compound, symmetry, system, theory, remark, result
decomposition of CHCHCHCHCH* into CHCHCHCCH* and H* over Ni/Si-terminated NiSi(010) (lattice constants ordered b < a < c), -, -, r2SCAN+rVV10//rev-vdW-DF2, not checked against measurements; the surface itself rearranges, reaction energy (each species adsorbed separately) -0.08 eV
Al3Zr, "I4/mmm, tetragonal", "D0_23 structure, 0.2 at.% excess Al", PBEsol + transition-state theory with r2SCAN vibrations, the same calculation in r2SCAN missed its lab check on diffusion in compounds; a lower path may exist, Arrhenius activation energy at 300 °C of the net-transport (not tracer) diffusivity of Al (along c) 3.23 eV; log10 of the net-transport (not tracer) diffusivity of Al in cm²/s at 100 °C (along c) -43.7; log10 of the net-transport (not tracer) diffusivity of Al in cm²/s at 300 °C (along c) -28.5; log10 of the net-transport (not tracer) diffusivity of Al in cm²/s at 400 °C (along c) -24.3
4-layer stack of GaS in AbbA BccB CaaC AbbA stacking, -, "sites labeled bottom to top, uppercase for anions and lowercase for cations", LDA, not checked against measurements, spacing between the facing atomic planes of layers 1 and 2 (from the bottom) 3.017 Å; spacing between the facing atomic planes of layers 2 and 3 (from the bottom) 3.013 Å; spacing between the facing atomic planes of layers 3 and 4 (from the bottom) 3.017 Å
alpha-quartz SiO2, "P3221, trigonal", "H at an interstitial site, charge 0, spin 1/2, about C2 symmetry, nucleus: Si with 4 O at 1.61 to 1.62 Å, 2.47 Å from the atom with the most spin, mean of 2 alike", DD-PBE0 on HSE06 geometries, this charge is never the stable one, net spin on the atom (in its Voronoi cell) -0.001 electrons
Ir(111) slab with a HCOO adsorbate layer, -, 1.03 nm² surface supercell, rev-vdW-DF2, -, work function (5.8 per nm²) 3.83 eV; mean Bader charge per adsorbate (5.8 per nm²) -0.48 e; work function (6.8 per nm²) 3.64 eV; mean Bader charge per adsorbate (6.8 per nm²) -0.48 e; work function (7.8 per nm²) 3.46 eV; mean Bader charge per adsorbate (7.8 per nm²) -0.48 e
the reaction WO2Cl2* + BH2* → WO2Cl* + BH2Cl* on W(110), -, -, rev-vdW-DF2, this method missed its lab check; a pose with a barely broken bond is lower; an earlier saddle may be higher, activation barrier from the separately adsorbed reactants 0.55 eV
low-density amorphous structure of InGaZnO4 at 5.24 grams per cubic centimetre, -, "O atom (bonded to 1 In, 1 Ga and 1 Zn at 1.83 to 2.02 Å), defect-free, melt-quenched sample 2", HSE06 on r2SCAN geometries, such values missed their lab check; a learned potential made the glass, quadrupole coupling C_Q of ¹⁷O 5.09 MHz
polar orthorhombic (Pca21) ZrO2 with Ti on 6.25% of the cation sites, -, "film orientation (111), biaxial strain +2%, alloy model: one Zr30Ti2O64 SQS, domain state: single, tensor axes: 1 = long axis, 3 = P direction from the fluorite reference", r²SCAN, not checked against measurements, piezoelectric constant e33 -2.01 C/m²; piezoelectric constant e31 -3.83 C/m²; piezoelectric constant e32 -2.58 C/m²; piezoelectric constant e15 -0.65 C/m²; piezoelectric constant e24 0.76 C/m²
GeAsSe, "Pnna, orthorhombic", Se-site B, DD-RSH-CAM, a further charge may be stable, highest stable charge 1 e
Te-I, -, Ru at an interstitial site, r2SCAN+rVV10, -, "distance from the Ru atom to its nearest neighbour, Te (charge +2) 2.54 Å; distance from the Ru atom to its nearest neighbour, Te (charge +1) 2.53 Å; distance from the Ru atom to its nearest neighbour, Te (charge -1) 2.50 Å"
CH2C(O)CHC(CH2)O adsorbed on Mo(321), -, -, r2SCAN+rVV10//rev-vdW-DF2, the same calculation in rev-vdW-DF2 missed its lab check, "formation energy (against CH4(g), H2O(g) and H2(g)) 2.80 eV"
dissociative ionization of gaseous SbF2Cl into SbF2 + Cl⁺ + 2 e⁻ by electron impact, -, -, B2GP-PLYP-D3(BJ)//ωB97X-D3(BJ), not checked against measurements, thermochemical threshold energy at 0 K 16.45 eV
Si-I, -, "Pt at an interstitial site, charge +1, spin 1/2, about C2h symmetry, nucleus: Si with 4 Si at 2.32 to 2.58 Å and 1 Pt at 2.39 Å, with the most spin, mean of 2 alike", HSE, probably depends on the cell's size, net spin on the atom (in its Voronoi cell) 0.114 electrons; net s spin on the atom (in its PAW sphere) 0.003 electrons; net p spin on the atom (in its PAW sphere) 0.045 electrons
amorphous Al2O3 surface with an OH density of 7.2 nm⁻², -, "MoCl5 adsorbed on a full inhibitor layer of butanoic acid (bound by nPrCOOH + OH* → C4H7O2* + H2O; 4.5 per nm²), less one molecule per cell,, 1.11 nm² surface unit cell", transition-state theory on optB88-vdW//r2SCAN+rVV10, not checked against measurements; one patch of a glass that a learned potential made; the reference layer relaxed to a lower form; the slab has a lower form; with estimated vibrations, Arrhenius activation energy of molecular desorption (400 °C) 1.56 eV; log10 of the rate constant of molecular desorption in s⁻¹ (250 °C) 2.1; log10 of the rate constant of molecular desorption in s⁻¹ (400 °C) 5.5; log10 of the rate constant of molecular desorption in s⁻¹ (550 °C) 7.6
gaseous Fe(CO)3(NCMe)⁻, -, "doublet, anion of: (acetonitrile)tricarbonyliron", ωB97M-V//ωB97X-D3(BJ), -, electronic energy of the quartet relative to the doublet 0.36 eV
one N atom replacing one O atom in amorphous In-Ga-Zn oxide (In:Ga:Zn atomic ratio 4:2:3), -, "avg. of 5 sites, 3 In + 1 Zn around the defect anion, EF = E_CBM, vs. ½N2 and ½O2", HSE, "a learned potential made the glass; not checked against measurements, and a related check on crystals missed", formation energy (charge -1) 4.15 eV
bare Rh(111) surface, -, "N atom (bonded to O, and to 3 Rh of the surface) of intact adsorbed NO, adsorbed at an areal density of 1.01/nm²", RPBE ΔSCF on r2SCAN+rVV10 geometries, -, "core-level N 1s binding energy (from the Fermi level, calibrated to one measured line) 400.31 eV"
amorphous HfO2 with 6.7 OH per nm², -, "reaction SiMe3(OMe) → SiMe3* + OMe* (with further changes of bonds; SiMe3(OMe) = methoxytrimethylsilane), 1.19 nm² cell", r2SCAN+rVV10, not checked against measurements; one patch of a glass that a learned potential made; other bonds change too, reaction energy (from the separated reactants to the adsorbed products) -1.51 eV
Cu, "Fm-3m, cubic", "(111) cleavage with Ga replacing Cu atoms at the fracture plane, 4.52 Ga atoms/nm² (1 per 4 primitive in-plane cells), charge-neutral supercell, cleavage plane between atomic layers 2.06 Å apart, Ga in the crystal prior to cleavage", r²SCAN, -, Bader charge of Ga 0.28 e; shortest Ga-Cu distance 2.527 Å; expansion normal to the sheet 0.11 Å
"Tl-doped InGaZnO4 (R3m, 11.1% of Ga sites substituted, 1.4×10²¹ cm⁻³)", -, "gallium and zinc occupying different crystal layers, neutral dopant superlattice, r2SCAN cell parameters of the undoped host, SOC excluded", LAK on r2SCAN geometries, not checked against measurements, "band velocity relative to the undoped band's (corrected for the array's band folding, conduction band, at the level that one electron per dopant would reach) 0.93; spectral weight kept by the unfolded band (conduction band, at the level that one electron per dopant would reach) 73 %; share of the band on Tl (conduction band, at the level that one electron per dopant would reach) 19 %; share of the band on the replaced atom before doping (conduction band, at the level that one electron per dopant would reach) 1.9 %"
wurtzite-type Al0.67Sc0.33N doped with titanium on 8.33% of the cation sites and carbon on 8.33% of the anion sites, -, "relaxed lattice parameters and positions (zero stress), one Al28Sc16Ti4C4N44 SQS, no configurational averaging", r²SCAN, -, longitudinal sound speed along c at open circuit 8.45 km/s
product complex of the gas-phase reaction Hf(CH3O)(MeCp)2(CH3) + HOSiH2OSiH2OH → Hf(OSiH2OSiH2OH)(MeCp)2(CH3) + CH3OH, -, singlet; second reactant: a molecular model of a pair of neighbouring silanols; surface modeled: silica, ωB97X-D3(BJ), -, entropy at 298 K and 1 bar relative to the separated reactants -209.4 J/(mol K); total Hirshfeld charge on the first reactant's atoms 0.27 e
isolated neutral H–In atom pair, -, "lowest electronic state found, relative to the separated-atom limit", scalar-relativistic r2SCAN, not checked against measurements, interaction energy (0.05 Å apart) 9180.9 eV; interaction energy (0.07 Å apart) 5733.3 eV; interaction energy (0.1 Å apart) 3333.0 eV; interaction energy (0.125 Å apart) 2302.8 eV; interaction energy (0.15 Å apart) 1675.1 eV; interaction energy (0.2 Å apart) 993.4 eV
Pca21-phase HfO2 doped with 6.25% Al and 3.12% Ce (cation-site basis) and containing 1.56% compensating O vacancies (O-site basis), -, "relaxed lattice parameters and positions (zero stress), one Hf29Al2CeO63 SQS, no configurational averaging", HSE, not checked against measurements, mean optical permittivity 4.39